DFT results

rhombohedral InGaNAs (No. 160) by vdW-DF => average volume per atom 21.5 A^3/atom
CdHg5Te6 (C2) by GLLB-SC => average electron effective mass 0.29 m0
trigonal HfSi$_3$O$_8$ (No. 156) by GGA-PBEsol => calculated smallest valence-to-conduction band gap at the same k-point 4.609 eV
tetragonal ZrTiCoSi$_2$ (No. 119) by GGA-PBE => total magnetic moment per atom 0.24 μ_B/atom